Pnma K2SO4(010) on Pm-3m BaZrO3(110)
functional: r2SCAN+rVV10
work of separation: 1.03 J/m²
minimum distance across the interface d_min: 2.30 Å
interface dipole (ID): -0.69 eV